Calculated properties

Within r2SCAN+rVV10//rev-vdW-DF2, the surface reaction N2H4(ads) → 2 NH2(ads) on Rh(111) with 1.3 preadsorbed acetylacetonate ligands per nm² (1.57 nm² cell, acac: acetylacetonate) (remark: the same calculation in rev-vdW-DF2 missed its lab check on clean surfaces' barriers; any barrier to entering the layer is left out; the slab's lower magnetic state isn't used) is found to have an apparent activation barrier, referenced to the gas-phase reactant of -1.41 eV. the dissociation of adsorbed RuO3 into adsorbed RuO2 and O on CO-precovered Ru(0001) (7.9 CO per nm²) (1.02 nm² cell) was studied in RPBE//rev-vdW-DF2 (remark: any barrier to entering the layer is left out; the top lies below the separated reactants or products), where its apparent activation barrier, referenced to the gas-phase reactant equals -1.65 eV. the dissociation step *(CH3)2NNH2 → *N(CH3)2 + *NH2 on F/Ir(111) with 11.6 F atoms per nm² already on the surface (1.03 nm² cell) was studied in RPBE//rev-vdW-DF2 (remark: any barrier to entering the layer is left out), where its apparent activation barrier, referenced to the gas-phase reactant equals -1.23 eV. the reaction SiH4* → SiH3* + H* on Mo(110) precovered with 10.7 F per nm² (1.12 nm² cell) was studied in r2SCAN+rVV10//rev-vdW-DF2 (remark: the same calculation in rev-vdW-DF2 missed its lab check on clean surfaces' barriers; the layer has a lower arrangement that the search missed; the layer rearranges into a higher form than its reference, and a lower one may exist; the top lies below the separated reactants or products), where its apparent activation barrier, referenced to the gas-phase reactant equals -1.67 eV.